[r2SCAN] amorphous In-Ga-Zn oxide (In:Ga:Zn = 1:1:4), H atom (of a hydroxyl; nearest O at 0.973 and 2.60 Å; its O has Zn at 1.98 Å (which has 5 O), Zn at 1.99 Å (4 O)) at interstitial H (charge -1; as a hydroxyl; nearest metals Zn at 2.2 Å, Zn at 2.4 Å, Zn at 2.4 Å, Ga at 2.6 Å and In at 2.9 Å) (remark: such values missed their lab check, which had only other elements; a learned potential made the glass; it may ionize in a larger cell; metals trap two of the electrons, and in HSE06 such forms are almost never as stable as charge +1): quadrupolar coupling C_Q(²H) = 0.278 MHz, EFG asymmetry parameter η = 0.04
[r2SCAN] amorphous InGaZnO4 of low density (4.75 g/cm³), H atom (of a hydroxyl; nearest O at 0.966 and 2.90 Å; its O has In at 2.23 Å (which has 5 O), In at 2.26 Å (5 O), Zn at 2.37 Å (4 O)) at interstitial H (charge +1; as a hydroxyl; nearest metals In at 2.7 Å, In at 2.8 Å, Zn at 2.9 Å, In at 3.2 Å and In at 3.6 Å) (remark: such values missed their lab check, which had only other elements; a learned potential made the glass; includes a lasting rearrangement of the glass): quadrupolar coupling C_Q(²H) = 0.308 MHz, EFG asymmetry parameter η = 0.02
[r2SCAN] amorphous In-Ga-Zn oxide (In:Ga:Zn = 2:1:1), H atom (of a hydroxyl; nearest O at 0.992 and 1.74 Å; its O has Ga at 1.95 Å (which has 4 O), Zn at 2.08 Å (4 O), Zn at 2.10 Å (5 O)) at interstitial H (charge -1; as a hydroxyl; nearest metals Ga at 2.3 Å, Ga at 2.4 Å, Zn at 2.6 Å, Zn at 2.6 Å and Zn at 2.6 Å) (remark: such values missed their lab check, which had only other elements; a learned potential made the glass; it may ionize in a larger cell; metals trap two of the electrons, and in HSE06 such forms are almost never as stable as charge +1): quadrupolar coupling C_Q(²H) = 0.209 MHz, EFG asymmetry parameter η = 0.09
[HSE06 on r2SCAN geometries] a-InZnO (In:Zn = 5:1), H atom (neighbours Zn at 1.68 Å (which has 3 O), In at 1.99 Å (5 O); nearest O at 2.73 and 2.78 Å) at an O vacancy holding one H (charge +1; as H on metal; the missing O was bonded to 4 In and 1 Zn; nearest metals Zn at 1.9 Å, In at 2.4 Å, In at 2.6 Å, In at 2.8 Å and In at 2.8 Å) (remark: such values missed their lab check, which had only other elements; a learned potential made the glass): quadrupolar coupling C_Q(²H) = 0.048 MHz, EFG asymmetry parameter η = 0.56
[r2SCAN] a-GaZnO (Ga:Zn = 1:5), H atom (neighbours Zn at 1.68 Å (which has 3 O), Zn at 1.77 Å (3 O); nearest O at 2.67 and 2.90 Å) at an O vacancy holding two H (charge +2; as one H on metal and a hydroxyl; the missing O was bonded to 4 Zn; nearest metals Zn at 2.1 Å, Zn at 2.2 Å, Zn at 2.3 Å, Zn at 2.8 Å and Zn at 3.7 Å) (remark: such values missed their lab check, which had only other elements; a learned potential made the glass): quadrupolar coupling C_Q(²H) = 0.044 MHz, EFG asymmetry parameter η = 0.66
[r2SCAN] amorphous oxide with a metal composition of In:Ga:Zn = 4:1:1, H atom (of a hydroxyl; nearest O at 0.992 and 1.80 Å; its O has Zn at 2.02 Å (which has 4 O), In at 2.25 Å (5 O), In at 2.40 Å (5 O)) at interstitial H (charge +1; as a hydroxyl; nearest metals Zn at 2.5 Å, In at 2.6 Å, Ga at 2.6 Å, In at 2.7 Å and In at 3.0 Å) (remark: such values missed their lab check, which had only other elements; a learned potential made the glass): quadrupolar coupling C_Q(²H) = 0.216 MHz, EFG asymmetry parameter η = 0.03
[r2SCAN] a-GaZnO (Ga:Zn = 1:1), H atom (neighbours Ga at 1.65 Å (which has 3 O), Zn at 1.83 Å (3 O); nearest O at 2.53 and 2.87 Å) at an O vacancy holding two H (charge 0; as two H on metals; the missing O was bonded to 2 Ga and 2 Zn; nearest metals Ga at 1.9 Å, Zn at 2.3 Å, Zn at 2.7 Å, Zn at 3.0 Å and Ga at 3.0 Å) (remark: such values missed their lab check, which had only other elements; a learned potential made the glass): quadrupolar coupling C_Q(²H) = 0.047 MHz, EFG asymmetry parameter η = 0.79
[HSE06 on r2SCAN geometries] amorphous oxide with a metal composition of In:Ga:Zn = 1:3:2, H atom (neighbours Zn at 1.87 Å (which has 3 O), In at 1.95 Å (5 O); nearest O at 2.68 and 2.70 Å) at interstitial H (charge -1; as H on metal; nearest metals Zn at 1.9 Å, In at 1.9 Å, Ga at 2.6 Å, In at 2.8 Å and Zn at 2.8 Å) (remark: such values missed their lab check, which had only other elements; a learned potential made the glass; usually not the lowest form at this charge; includes a lasting rearrangement of the glass): quadrupolar coupling C_Q(²H) = 0.039 MHz, EFG asymmetry parameter η = 0.02
[HSE06 on r2SCAN geometries] a-InZnO (In:Zn = 2:1), H atom (neighbours Zn at 1.74 Å (which has 4 O), In at 1.89 Å (4 O); nearest O at 2.73 and 2.82 Å) at an O vacancy holding one H (charge +1; as H on metal; the missing O was bonded to 2 In and 2 Zn; nearest metals In at 2.1 Å, Zn at 2.2 Å, Zn at 2.6 Å, In at 2.6 Å and Zn at 3.3 Å) (remark: such values missed their lab check, which had only other elements; a learned potential made the glass): quadrupolar coupling C_Q(²H) = 0.065 MHz, EFG asymmetry parameter η = 0.16
[LAK on r2SCAN geometries] amorphous In-Ga-Zn oxide (In:Ga:Zn = 5:1:6), H atom (neighbours In at 2.13 Å (which has 5 O), In at 2.17 Å (4 O), In at 2.17 Å (5 O); nearest O at 2.55 and 2.56 Å) at interstitial H (charge -1; as H on metal; nearest metals In at 2.1 Å, In at 2.2 Å, In at 2.2 Å, In at 2.9 Å and Zn at 2.9 Å) (remark: such values missed their lab check, which had only other elements; a learned potential made the glass; usually not the lowest form at this charge): quadrupolar coupling C_Q(²H) = -0.015 MHz, EFG asymmetry parameter η = 0.25
[HSE06 on r2SCAN geometries] amorphous In-Ga oxide (In:Ga = 1:1), H atom (of a hydroxyl; nearest O at 0.975 and 1.88 Å; its O has In at 2.18 Å (which has 6 O), In at 2.24 Å (6 O), In at 2.61 Å (5 O)) at interstitial H (charge -1; as a hydroxyl; nearest metals In at 2.4 Å, In at 2.5 Å, Ga at 2.8 Å, In at 2.9 Å and In at 3.0 Å) (remark: such values missed their lab check, which had only other elements; a learned potential made the glass; it may ionize in a larger cell; metals trap two of the electrons, and in HSE06 such forms are almost never as stable as charge +1; includes a lasting rearrangement of the glass): quadrupolar coupling C_Q(²H) = 0.268 MHz, EFG asymmetry parameter η = 0.10
[r2SCAN] amorphous oxide with a metal composition of In:Ga:Zn = 3:1:1, H atom (neighbours In at 1.80 Å (which has 5 O), In at 1.97 Å (5 O), Zn at 2.13 Å (4 O); nearest O at 2.37 and 2.45 Å) at an O vacancy holding one H (charge +1; as H on metal; the missing O was bonded to 2 In and 1 Zn; nearest metals In at 1.8 Å, Zn at 1.9 Å, In at 2.1 Å, In at 3.3 Å and Zn at 3.4 Å) (remark: such values missed their lab check, which had only other elements; a learned potential made the glass; includes a lasting rearrangement of the glass): quadrupolar coupling C_Q(²H) = 0.053 MHz, EFG asymmetry parameter η = 0.25
[LAK on r2SCAN geometries] amorphous oxide with a metal composition of In:Ga:Zn = 1:4:1, H atom (neighbours Ga at 1.56 Å (which has 4 O); nearest O at 2.45 and 2.48 Å) at an O vacancy holding one H (charge -1; as H on metal; the missing O was bonded to 3 Ga; nearest metals Ga at 1.5 Å, Ga at 1.6 Å, Ga at 2.1 Å, Ga at 2.7 Å and Ga at 3.4 Å) (remark: such values missed their lab check, which had only other elements; a learned potential made the glass; metals trap two of the electrons, and in HSE06 such forms are almost never as stable as charge +1): quadrupolar coupling C_Q(²H) = 0.076 MHz, EFG asymmetry parameter η = 0.12
[LAK on r2SCAN geometries] amorphous oxide with a metal composition of In:Ga:Zn = 2:1:2, H atom (neighbours Zn at 1.63 Å (which has 3 O), Zn at 1.72 Å (3 O); nearest O at 2.85 and 2.87 Å) at an O vacancy holding two H (charge 0; as two H on metals; the missing O was bonded to 1 In, 1 Ga and 2 Zn; nearest metals Zn at 2.0 Å, Zn at 2.0 Å, Ga at 2.5 Å, In at 2.8 Å and Zn at 3.1 Å) (remark: such values missed their lab check, which had only other elements; a learned potential made the glass; includes a lasting rearrangement of the glass): quadrupolar coupling C_Q(²H) = 0.059 MHz, EFG asymmetry parameter η = 0.57
[r2SCAN] a-InZnO (In:Zn = 1:1), H atom (neighbours Zn at 1.69 Å (which has 3 O), Zn at 1.84 Å (4 O), In at 2.20 Å (5 O); nearest O at 2.67 and 2.69 Å) at interstitial H (charge -1; as H on metal; nearest metals Zn at 1.7 Å, Zn at 1.8 Å, In at 2.2 Å, Zn at 3.3 Å and Zn at 3.3 Å) (remark: such values missed their lab check, which had only other elements; a learned potential made the glass; usually not the lowest form at this charge; includes a lasting rearrangement of the glass): quadrupolar coupling C_Q(²H) = 0.048 MHz, EFG asymmetry parameter η = 0.58
[r2SCAN] amorphous oxide with a metal composition of In:Ga:Zn = 1:2:1, H atom (of a hydroxyl; nearest O at 0.999 and 1.62 Å; its O has Ga at 1.89 Å (which has 4 O), Ga at 2.19 Å (5 O)) at an O vacancy holding two H (charge +2; as one H on metal and a hydroxyl; the missing O was bonded to 1 In, 2 Ga and 1 Zn; nearest metals Ga at 1.7 Å, Ga at 2.2 Å, In at 2.4 Å, Zn at 2.5 Å and Zn at 3.6 Å) (remark: such values missed their lab check, which had only other elements; a learned potential made the glass): quadrupolar coupling C_Q(²H) = 0.192 MHz, EFG asymmetry parameter η = 0.13